DFT results

Within DFT-LDA, triclinic SnC₂N₂Te₂ (P-1) is found to have a V/N of 22 Å³ per atom.
monoclinic Pd₂NiSi₄ (C2/m) was studied in HSE, where its lowest Γ-point phonon frequency excluding acoustic modes (imaginary reported as negative) equals 53.63 cm^-1.